Calculated properties

formula & system & functional & remark & forward energy barrier [eV] & activation energy for the reverse reaction, E$_{a}$,r [eV] & E$_{FS}$ − E$_{IS}$ [eV] \\
\hline
Si3≡Si• dangling bond near the SiO$_{2}$/Si(001) interface & 0.7 Å into the Si from interface 2, total charge 0, reaction: Si-F + H2O → Si-OH + HF & HSE06 & one path at one site in one model; not checked against measurements & 1.15 & 0.93 & 0.21 \\